First-principles data

InP(110) [F4̄3m]/CdS(110) [F4̄3m] heterojunction by HSE06 (remark: this method missed its lab check) → CBM of InP relative to CdS 0.20 eV [experimental value: the interface of CdS with InP: conduction band offset = 0.56 eV (InP's edge is the higher)]